Calculations on 1-octanethiol adsorbed on bare Cu(111) (1.48 nm² cell) with r2SCAN+rVV10 yield a molecular adsorption energy, E(surface + molecule) − E(surface) − E(molecule) of -1.64 eV.
With optB88-vdW//r2SCAN+rVV10, we obtain for MoCl5 adsorbed on a full inhibitor layer of butyl(dimethylamino)dimethylsilane (bound by SiMe2(nBu)(NMe2) → SiC8H20N* + ½ H2; 2.0 per nm²) on clean (110) facet of Mo (supercell area of 1.54 nm²) (remark: not checked against measurements; the adsorbed precursor is ionized, so this holds only at about one per cell) a molecular adsorption energy, E(surface + molecule) − E(surface) − E(molecule) of -2.30 eV.
Calculations on dicarbonyl(cyclopentadienyl)cobalt adsorbed on clean (110) facet of W (supercell area of 1.13 nm²) with r2SCAN+rVV10 (remark: the adsorbed molecule has a nearly broken bond) yield a molecular adsorption energy, E(surface + molecule) − E(surface) − E(molecule) of -5.09 eV.
Calculations on tricarbonyl(2,3-dimethylbutadiene)ruthenium adsorbed on a full inhibitor layer of acetic acid (bound by AcOH + OH* → C2H3O2* + H2O; 0.7 per nm²) on methylated amorphous SiO2 as a model for SiOCH, with 2.8 Si–CH3 nm⁻² and 1.4 OH nm⁻² (supercell area of 1.45 nm²) with r2SCAN+rVV10 (remark: not checked against measurements; one patch of a glass that a learned potential made; the slab may have a lower form) yield a molecular adsorption energy, E(surface + molecule) − E(surface) − E(molecule) of -0.59 eV.
With rev-vdW-DF2//r2SCAN+rVV10, we obtain for MoCl5 adsorbed on amorphous Al2O3 with 7.2 OH/nm² (supercell area of 1.11 nm²) (remark: not checked against measurements; includes a rearrangement of the surface; one patch of a glass that a learned potential made; the reference surface relaxed to a lower form; the slab has a lower form) a molecular adsorption energy, E(surface + molecule) − E(surface) − E(molecule) of -1.67 eV.
With r2SCAN+rVV10, we obtain for tricarbonyl(trimethylenemethane)ruthenium adsorbed on a full inhibitor layer of trimethoxy(propyl)silane (bound by Si(nPr)(OMe)3 + H* → SiC5H13O2* + CH4O; 1.8 per nm²), less one molecule per cell, on TiN(111) + 1 ML O (next-layer N sites) + 1/3 ML H (on O) (supercell area of 1.62 nm²) (remark: not checked against measurements) a molecular adsorption energy, E(surface + molecule) − E(surface) − E(molecule) of -0.83 eV.
Calculations on benzoic acid adsorbed on amorphous HfO2 with 6.7 OH/nm² (supercell area of 1.19 nm²) with optB88-vdW//r2SCAN+rVV10 (remark: not checked against measurements; one patch of a glass that a learned potential made) yield a molecular adsorption energy, E(surface + molecule) − E(surface) − E(molecule) of -1.74 eV.
Calculations on (1,3-cyclohexadiene)(p-cymene)ruthenium adsorbed on a full inhibitor layer of aniline (bound by aniline → C6H6N* + ½ H2; 1.9 per nm²) on clean (0001) facet of Ru (supercell area of 1.57 nm²) with rev-vdW-DF2//r2SCAN+rVV10 (remark: not checked against measurements) yield a molecular adsorption energy, E(surface + molecule) − E(surface) − E(molecule) of -0.99 eV.
With optB88-vdW//r2SCAN+rVV10, we obtain for MoO2Cl2 adsorbed on a full inhibitor layer of bis(dimethylamino)dimethylsilane (bound by SiMe2(NMe2)2 + H* → SiC4H12N* + C2H7N; 2.0 per nm²), less one molecule per cell, on OH/NH-covered β-Si3N4(0001), with 6.0 OH nm⁻² and 6.0 NH nm⁻² (supercell area of 1.50 nm²) (remark: not checked against measurements; the slab has a lower form) a molecular adsorption energy, E(surface + molecule) − E(surface) − E(molecule) of -0.98 eV.
Calculations on 3-hexyne adsorbed on Si(100)-(2×1) with H-Si-Si-H surface dimers (one H per dimer atom) (supercell area of 1.18 nm²) with HSE06-D3(BJ)//r2SCAN+rVV10 (remark: not checked against measurements) yield a molecular adsorption energy, E(surface + molecule) − E(surface) − E(molecule) of -0.47 eV.